Computed values

- Ti4Ru3Cu (Pmmm), at the lattice parameters of Ti4Co3Cu: TPSS average DOS within approximately ±0.2 eV of the Fermi level 0.603 states/eV per atom
- B19 WIr, (010) in-plane biaxial strain of -0.75%: HSE06 calculated bandgap 0.0 eV
- strontium trisulfide (Aea2): r²SCAN volume 25 Å³ per atom
- NbVW (Imma): r²SCAN volume 16 Å³ per atom
- Cd2MnI5Cl (Cm), uniaxial strain ε = +3% along [100]: HSE06 net magnetic moment μ 0.6 Bohr magnetons per atom
- Ti3Pt2Ga (P4/mmm): LDA volume 15 Å³ per atom
- BaInAlTe4 (P4/nbm): r²SCAN (remark: without LO-TO splitting) top zone-centre optical mode 319 cm-1
- Hf3WC4 (Pm-3m): PET-OMAD-S (machine-learned potential) polycrystalline longitudinal sound velocity 5.931 km/s, transverse sound velocity v_t of the polycrystalline aggregate 3.518 km/s, Debye temperature from elastic wave velocities 512.3 K
- LaAu2ZnSi2 (P-3m1): PBEsol ΔH_f -0.5 eV per atom
- Ba2Pb2P2O (I4/mmm): HSE06 volume 28 Å³ per atom
- GeSi (Iba2): r²SCAN mass per unit volume 4.268 g cm⁻³, mean nearest-neighbor separation 2.368 Å, unit-cell parameter a 6.789 Å, unit-cell edge length b 6.796 Å, unit-cell parameter c 6.794 Å, avg. 1NN shell distance (Si site) 2.368 Å
- MgZn4Se2Te3 (I-4m2), uniaxial strain ε = +2.4% along [001]: HSE06 calculated smallest valence-to-conduction band gap at the same k-point 2.004 eV, elastic strain energy 1.985 meV atom⁻¹, uniaxial stress (+ tensile, − compressive) 1.000 GPa
- Mg3NiO4 (Pm-3m), uniaxial strain ε = +1.5% along [110]: r2SCAN+rVV10 volume 9 Å³ per atom
- K2NaTlI4 (P2/m): sX-LDA calculated smallest valence-to-conduction band gap at the same k-point 3.752 eV
- NbVS3Te (P3m1): HSE06+D3(BJ) average DOS within approximately ±0.2 eV of the Fermi level 0.286 states/eV per atom, spin polarization near the Fermi level 68.25 %, largest single-site spin moment (m_max) 1.024 Bohr magnetons
- Ru3IrGeSi3 (R3): PET-OMat-S (machine-learned potential) G_Hill 66.89 GPa, E_VRH 177.2 GPa, single-crystal elastic constant C11 288.2 GPa, single-crystal elastic constant C12 119.0 GPa, single-crystal elastic constant C13 97.14 GPa, single-crystal elastic constant C33 313.4 GPa